Simulation summary

compound & symmetry & theory & remark & formation energy per atom [eV/atom] \\
\hline
SrTl2O2 & R-3m & rVV10 & - & -1.64 \\
monoclinic Zr2Nb2C3 & C2/m & SCAN & doubtful: it includes the strain energy of another functional's geometry & -0.88 \\
tetragonal MnFe4 & I4/mmm & r2SCAN-L & - & 0.04 \\
tetragonal Sr4SnP & P4/mmm & r2SCAN & - & -0.85 \\
monoclinic HfTi4C5 & C2/m & PET-OMat-S (machine-learned potential) & - & -0.86 \\
MgZn3Te4 & P3m1 & r2SCAN+rVV10 & doubtful: it includes the strain energy of another functional's geometry & -0.63 \\
Nb4InC2P & P-6m2 & TM & doubtful: it includes the strain energy of another functional's geometry & -0.74 \\
tetragonal Pd2GeSi & P4mm & PET-MAD-S 1.6 (machine-learned potential) & - & -0.36 \\